Computed values

Within r²SCAN, Hf₁₂N₁₃ (10-3) (space group P-1, triclinic) is found to have a surface energy γ of 1.66 J/m2.

Within r2SCAN+rVV10, the (100) surface of PdRuIr2Te8 (space group P21/m) is found to have a surface energy γ of 0.83 J/m2.

CoSc₃O₆ (21-34) (space group R-3, rhombohedral) (no spin) was studied in r²SCAN, where its surface energy γ equals 1.54 J/m2.

Sr₂SnO (010) (space group Cmcm, orthorhombic) was studied in r²SCAN, where its surface energy γ equals 0.55 J/m2.

Within r²SCAN, the (011) surface of Rb2GeBr4 (space group Pnma) is found to have a surface energy γ of 0.10 J/m2.

Within r²SCAN, Sc₄AlN₃ (170) (space group Cmcm, orthorhombic) is found to have a surface energy γ of 1.50 J/m2.

Within r²SCAN, Li₂MgNi (111) (space group F-43m, cubic) (no spin) is found to have a surface energy γ of 0.77 J/m2.

Within r²SCAN, FeCoP (101) (space group Pnma, orthorhombic) is found to have a surface energy γ of 1.87 J/m2.

The (210) surface of BiRhS (space group P213) was studied in r²SCAN, where its surface energy γ equals 0.98 J/m2.

Zn₃Si₂P₂Se₄ (105) (space group I-42d, tetragonal) was studied in r²SCAN (remark: may be polar), where its surface energy γ equals 0.73 J/m2.

Zn₃SnPN₅ (10-2) (space group P2₁, monoclinic) was studied in r2SCAN+rVV10, where its surface energy γ equals 1.65 J/m2.

NiPd₂ (01-11) (space group P-3m1, trigonal) was studied in r²SCAN, where its surface energy γ equals 1.58 J/m2.

Ca₂LaMoO₅N (110) (space group Cmc2₁, orthorhombic) was studied in r²SCAN, where its surface energy γ equals 0.54 J/m2.

Within r2SCAN+rVV10, CsAc₃SbAsTe₂ (001) (space group P2/m, monoclinic) (remark: may be polar) is found to have a surface energy γ of 0.79 J/m2.

Mg₂CuZn₃ (100) (space group P4₃32, cubic) was studied in r²SCAN, where its surface energy γ equals 1.23 J/m2.

The (001) surface of MnAg3In2 (space group Pm) was studied in GGA-PBEsol, where its surface energy γ equals 1.06 J/m2.